First-principles data

Crystal, Space group, System, Functional, Remark, Result
PtTiMoS6, P3m1, -, r2SCAN+rVV10, -, formation energy -0.9 eV per atom
TiRuNi3Al3, "Amm2, #38", -1.6% uniaxial strain parallel to [100], r2SCAN, -, "density of states within about 0.2 eV of the Fermi level 0.616 states/eV per atom; energy relative to the unstrained cell 2.646 meV/atom; uniaxial stress, positive in tension -3.905 GPa"
TaTiCo3Cu, "R3m, #160", +0.8% uniaxial strain parallel to [0001], MS-B86bl, -, theoretical band gap 0.0 eV
NiAs-type BaO, -, "biaxially strained by -2.4% in the (11-20) plane, cell otherwise fixed", WC, -, "energy relative to the unstrained cell 13.93 meV/atom; mean in-plane stress, positive in tension -4.806 GPa"
BaV3O8, "C2/m, #12", +2% equibiaxial strain in (001), PET-OMat-S (machine-learned potential), -, "energy relative to the unstrained cell 3.443 meV/atom; mean in-plane stress, positive in tension 1.696 GPa"
ZrInAl2, P4/mmm, -, vdW-DF2, -, elastic constant C33 121.1 GPa; elastic constant C44 31.74 GPa; Poisson's ratio (Hill average) 0.333; longitudinal speed of sound in a polycrystal 4.522 km/s; transverse speed of sound in a polycrystal 2.264 km/s; elastic Debye temperature 277.0 K
LiTiCoSn, "F-43m, #216", lattice fixed to that of LiTiRhSn, HSE06, -, theoretical band gap 1.4 eV
Be2Zn3S3Te2, R3m, +5.4% shear strain between [0001] and [1-100], DD-r2SCANH, -, theoretical band gap 1.9 eV
SbB2NAs2, "Imm2, #44", 1 GPa, r2SCAN+D3(BJ), -, volume 15 Å³ per atom
In2Al4N3P3, "Cm, #8", -, MACE-MPA-0 (machine-learned potential), -, bulk modulus 102 GPa
MnFeIr2Co2Ga2, P-4m2, -, BEEF-vdW, -, density of states within about 0.2 eV of the Fermi level 0.314 states/eV per atom; spin polarisation near the Fermi level 55.59 %; largest spin moment on one atom 3.249 μB
Ba5YC6, "C2/m, #12", -0.75% uniaxial strain parallel to [010], PBEsol, -, volume 22 Å³ per atom
Cu3Co4Ni5, Pmm2, at 10 GPa, SevenNet-0 (machine-learned potential), -, volume 11 Å³ per atom
MnFe2Co4Pt2, "P3m1, #156", "biaxially strained by +2% in the (0001) plane, cell otherwise fixed", HISS, -, theoretical band gap 0.0 eV
C12H10I2ZnN2O4, "P-1, #2", -, vdW-DF-C09, -, electron effective mass 2.67 electron masses
Ti5TaRu6, "Cmmm, #65", lattice fixed to that of Ti5TaCo6, r2SCAN, -, density of states within about 0.4 eV of the Fermi level 0.347 states/eV per atom
InGaSSe, -, "2D slab, ε_biax = +1.5% in plane", r2SCAN, doubtful, electron affinity 3.6 eV
VFeCoRh, "Pmmm, #47", -, LDA, -, magnetic moment 0.3 μB per atom
Hf4FeCu3, Pmmm, -, PBEsol, -, density of states within about 0.2 eV of the Fermi level 0.961 states/eV per atom
Y3AlO6, "R3, #146", 12 GPa, PBEsol, without LO-TO splitting, highest zone-center phonon 718 cm⁻¹
Ge8S3Se4Te, P4/mmm, -, PET-MAD-S 1.6 (machine-learned potential), -, volume 22 Å³ per atom
Ta3Ti3WIr5, "Cmm2, #35", -, MS-B86bl, -, density of states within about 0.4 eV of the Fermi level 0.637 states/eV per atom
CaPuO4, "R-3m, #166", -, PET-OMat-S (machine-learned potential), -, shear modulus (Hill average) 47.63 GPa; Young's modulus (Hill average) 127.1 GPa; elastic constant C11 182.1 GPa; elastic constant C12 121.3 GPa; elastic constant C13 85.40 GPa; elastic constant C33 200.1 GPa
Ag3LaGa2O6, "C2/m, #12", -2% uniaxial strain parallel to [100], HSE06, -, longest distance from Ag to its first shell of neighbours 2.079 Å; mean transverse strain 0.529 %
Au4InSb3, "Cmmm, #65", -, MACE-MPA-0 (machine-learned potential), -, formation energy -0.1 eV per atom
Ti2Al5, "R-3m, #166", -, r2SCAN, -, density of states within about 0.2 eV of the Fermi level 0.570 states/eV per atom
Ca3Sc2O7, "I4/mmm, #139", -, LAK, -, volume 14 Å³ per atom
YSc4N5, "R-3m, #166", -, r2SCAN+rVV10, -, theoretical band gap 0.3 eV
Ta3Pd, "Pm-3n, #223", -, r2SCAN+rVV10, -, volume 17 Å³ per atom
Cd3Zn2Se3Te2, "R3m, #160", 4 GPa, r2SCAN, -, volume 22 Å³ per atom
double perovskite LiBa2O6I, -, -, SevenNet-l3i5 (machine-learned potential), -, bulk modulus 82 GPa
Sn2Ge2Si3, "R3m, #160", -, r2SCAN, -, volume 25 Å³ per atom